crystal	system	functional	remark	Bader charge on Te at the site of attack [e]	Bader charge of the leaving oxygen [e]	net Bader charge on the reacting molecule's N [e]	AIM charge on the hydrogen atom being transferred [e]
TeO2 (amorphous)	reaction Te-O + NH3 → Te-NH2 + H-O of one molecule with one Te-O bond, Te–O site (2.12 Å, chosen for a low product energy), product: attacked Te bonded to 4 O, leaving O to 2 Te, angle 141° relative to the bond	r2SCAN+rVV10	a learned potential made the glass; other bonds change too	2.36	-1.27	-1.30	0.64